Computed values

r²SCAN gives Sn<sub>4</sub>SiGe<sub>5</sub> (No. 44) ((010)-plane biaxial strain: -3%, cell clamped out of plane) (remark: without LO-TO splitting) a top zone-centre optical mode of 373 cm-1.